DFT results

| compound | space group | functional | formation energy [eV/atom] |
|---|---|---|---|
| NiPd₂F₆ | Pbcn | r2SCAN+U | -1.7 |
| Mg₃ScN₃ | R3̄m | r2SCAN | -1.2 |
| SnWO₅ | P1̄ | r2SCAN+rVV10 | -2.1 |
| Be2As2O7 | P-1 | PBEsol | -1.7 |
| SrY₂ZnO₅ | Pnma | r2SCAN | -3.0 |
| Hf₇Si | P6̄m2 | r2SCAN | -0.1 |
| Tb₃Cr₃Te₄ | R3̄m | r2SCAN | -0.8 |
| LiNiOF | Pmc21 | r2SCAN+U | -2.0 |